Computed values

rev-vdW-DF2//r2SCAN+rVV10 run on a-HfO2 (6.7 OH/nm²), reaction HfCl4 → HfCl3* + Cl* at a full inhibitor layer of 1,2-ethanedithiol (bound by ethanedithiol + OH* → C2H5S2* + H2O; 3.3 per nm²), less one molecule per cell,, 1.19 nm² supercell (remark: not checked against measurements; one patch of a glass that a learned potential made; the inhibitors move aside, over an unknown barrier; the top may be a constrained point on the way into the layer) finished: saddle-point energy relative to the isolated reactants = -0.66 eV, transition-state energy difference between the inhibited and uninhibited surfaces (inhibited − uninhibited, each at its best site) = 1.10 eV